Calculated properties

At the r2SCAN level, AgCu3 (C2/m, monoclinic) ((001) in-plane biaxial strain of -1.2%) shows an atomic volume of 12.9 Å³ per atom.
According to PBEsol, B5Al3N4As4 (R3m, rhombohedral) has an atomic volume of 11.7 Å³ per atom.
According to SevenNet-l3i5 (machine-learned potential), Zr8Co6PdPt (P2/m) (remark: doubtful: it relaxed to a cell whose proportions differ from the given one's by over 8%) has an atomic volume of 17.0 Å³ per atom.
According to PBEsol, NdCuPb (P63/mmc, hexagonal) (remark: not the ground state; doubtful) has an atomic volume of 23.7 Å³ per atom.
At the SCAN level, ordered CdSnS0.5Te1.5 (P4/mmm, tetragonal) shows an atomic volume of 27.8 Å³ per atom.
According to OFR2, NbV5 (P-3m1, trigonal) has an atomic volume of 13.9 Å³ per atom.
According to PBEsol, Ir3Cd7 (Im-3m) has an atomic volume of 20.4 Å³ per atom.
At the SevenNet-0 (machine-learned potential) level, CrAl8 (I4/mmm, tetragonal) shows an atomic volume of 15.3 Å³ per atom.
According to PBEsol, MnAu6Cd (C2/m, monoclinic) has an atomic volume of 16.9 Å³ per atom.
At the r2SCAN level, LaTlInSbSe4 (P2/m, monoclinic) shows an atomic volume of 30.4 Å³ per atom.
According to MACE-MPA-0 (machine-learned potential), Y4CdAuZn2 (Pmm2, orthorhombic) has an atomic volume of 24.0 Å³ per atom.
At the PET-OMat-S (machine-learned potential) level, Pd5Hf (Cmmm, orthorhombic) shows an atomic volume of 15.9 Å³ per atom.
According to MACE-MPA-0 (machine-learned potential), Hf6SiAs2 (P3, trigonal) has an atomic volume of 18.9 Å³ per atom.
According to MACE-MPA-0+D3(BJ) (machine-learned potential), CuV2O6 (P-1) (-2% uniaxial strain along [001]) has an atomic volume of 11.4 Å³ per atom.
According to HSE06, Y4SeO2 (R-3m, rhombohedral) ((11-20) in-plane biaxial strain of +1%) has an atomic volume of 19.7 Å³ per atom.
At the HSE06 level, WCr10 (C2/m) shows an atomic volume of 11.6 Å³ per atom.